Ag4Y3Mg (No. 123), neutral V_Y (site 1 of 3), supercell size: 32 atoms by LDA -> density of states within about 0.4 eV of the Fermi level 0.744 states/eV per atom
Pt2CaGeSi (No. 129), neutral Pt_Si, supercell size: 30 atoms by HSE06 -> density of states within about 0.4 eV of the Fermi level 0.376 states/eV per atom
Mo6Ni7 (R-3m) by PET-OMat-S (machine-learned potential) -> formation energy -0.04 eV/atom
Ga2Os2LaC (No. 123) by HSE06 -> calculated band gap 0.00 eV
Zn6Ni5Mn (001) surface (No. 71), slab thickness = 5.6 Å by PBEsol -> density of states within about 0.2 eV of the Fermi level 0.525 states/eV per atom, spin polarisation near the Fermi level -24.03 %, largest spin moment on one atom 3.248 μB
BeAg2SnTe4 (I-42m) by r²SCAN -> calculated band gap 0.00 eV
Au3TiMg2 (No. 123) by r²SCAN -> magnetic moment 0.19 μB/atom
In5ZnMg4 (No. 2) by r²SCAN+D3(BJ)-ATM -> volume 21.9 Å³/atom
PbCaBa (No. 62), In_Pb, 1/8 substitution by HSE06 -> net spin moment of the cell 1 μB, largest spin moment on one atom 0.187 μB
MnTl2Br4Cl2 (No. 139) by r²SCAN -> volume 28.6 Å³/atom
PtCeSi (100) surface (No. 109), slab thickness = 10.2 Å by GAM (remark: doubtful: it includes the strain energy of another functional's geometry) -> surface energy 1.19 J/m2
W2TiMoTe8 (P1), neutral Te-on-W antisite, 24-atom cell by r²SCAN -> density of states within about 0.4 eV of the Fermi level 0.560 states/eV per atom
SnZn2Pd4Ge (No. 123), neutral V_Pd, 32-atom cell, chemical potentials of the pure elements by r²SCAN -> formation energy 0.94 eV
PdCaO3 (No. 63), neutral Pd_Ca, supercell size: 30 atoms by optB86b-vdW -> net spin moment of the cell 1.999 μB, largest spin moment on one atom 0.917 μB
Ag5InF8 (I-4), neutral Ag vacancy (4-fold site), 28-atom cell by PBEsol -> calculated widest gap near the Fermi level 0.288 eV, calculated gap between filled and empty levels 0.000 eV
Cd4ZnSe5 (No. 82) by Stillinger-Weber (force field) -> volume 26.6 Å³/atom